First-principles data

Calculations on MnScF7 (space group Imma) with r2SCAN+U yield a formation enthalpy of -3.24 eV per atom.

Calculations on Hf3Fe2Rh3Sn3 (space group Imm2) with r²SCAN yield a formation enthalpy of -0.60 eV per atom.

When MgS (Fm-3m) is measured, the formation enthalpy is -346 kJ/mol (298.15 K). With r²SCAN, we obtain for zinc-blende MgS a formation enthalpy of -1.65 eV per atom.

Calculations on Ta2VN5 (space group C2/m) with r²SCAN yield a formation enthalpy of -1.06 eV per atom.

With r2SCAN+U, we obtain for PdTiO3 (space group R-3) a formation enthalpy of -2.03 eV per atom.

Calculations on CoRuWTe6 (space group P63mc) with r2SCAN+rVV10 yield a formation enthalpy of -0.09 eV per atom.

With r2SCAN+rVV10, we obtain for PbYO (space group R-3m) (no spin) a formation enthalpy of -2.20 eV per atom.

With r2SCAN+U, we obtain for Fe2W2O9 (space group Cmc21) a formation enthalpy of -1.93 eV per atom.

With r²SCAN, we obtain for RuCu3Si3 (space group C2/m) a formation enthalpy of -0.20 eV per atom.

With r²SCAN, we obtain for Mn2AlGe (space group I4/mmm) a formation enthalpy of -0.21 eV per atom.

With r²SCAN, we obtain for TaOsIr (space group Imm2) a formation enthalpy of -0.21 eV per atom.

With r2SCAN+rVV10, we obtain for BiMoO4 (space group C2/c) (no spin) a formation enthalpy of -1.79 eV per atom.

With r²SCAN, we obtain for LaAg5In2 (space group Cm) a formation enthalpy of -0.24 eV per atom.

Calculations on FeAuSi2 (space group P4/mmm) with r²SCAN yield a formation enthalpy of -0.14 eV per atom.

Calculations on IrO3F (space group P21/c) with r2SCAN+rVV10 yield a formation enthalpy of -0.86 eV per atom.

With r2SCAN+rVV10, we obtain for B2O2S (space group I41/amd) a formation enthalpy of -1.75 eV per atom.

With r²SCAN, we obtain for HfZnSi2 (space group Pmma) a formation enthalpy of -0.40 eV per atom.

With r²SCAN, we obtain for Sc3MoN5 (space group Pnma) a formation enthalpy of -1.45 eV per atom.

Calculations on BiNbO3 (space group P21) with r2SCAN+rVV10 yield a formation enthalpy of -2.26 eV per atom.

Calculations on NbMnSi (space group F-43m) with r²SCAN yield a formation enthalpy of -0.06 eV per atom.

With r2SCAN+U, we obtain for CaBiFeO4 (space group Pc) a formation enthalpy of -2.01 eV per atom.

Calculations on Cu2Mg2O3 (space group P2) with r²SCAN yield a formation enthalpy of -1.86 eV per atom.

Calculations on Mn2PdGa (space group I4/mmm) with r²SCAN yield a formation enthalpy of -0.35 eV per atom.

Calculations on Mg3ScAlN4 (space group P21/c) with r²SCAN yield a formation enthalpy of -1.35 eV per atom.

Calculations on ScTi3Sb4 (space group P-3m1) with r2SCAN+rVV10 yield a formation enthalpy of -0.71 eV per atom.

Calculations on MnCoAsF (space group P4/nmm) with r2SCAN+rVV10 yield a formation enthalpy of -1.09 eV per atom.

Calculations on Zn3FeO4 (space group Cm) with r2SCAN+U yield a formation enthalpy of -1.62 eV per atom.

Calculations on GaGeCO6 (space group P-1) with r2SCAN+rVV10 yield a formation enthalpy of -1.59 eV per atom.

Calculations on Hf2GeN4 (space group Pnma) with HSE06 yield a formation enthalpy of -1.16 eV per atom.

Calculations on La4NiTi2N7 (space group Immm) with r²SCAN yield a formation enthalpy of -1.50 eV per atom.

With r²SCAN, we obtain for Zn3BN3 (space group P21/c) a formation enthalpy of -0.21 eV per atom.

Calculations on GaMo3N5 (space group Cm) with r²SCAN yield a formation enthalpy of -0.49 eV per atom.